{"formula": "V3BiSb", "sg": "R-3m", "xc": "DFT (PBEsol)", "remark": "doubtful: the cell and its end members may not have kept one structure", "ΔH_mix relative to V3Sb2 (R-3m) and V3Bi2 (R-3m) [meV atom⁻¹]": 21.09}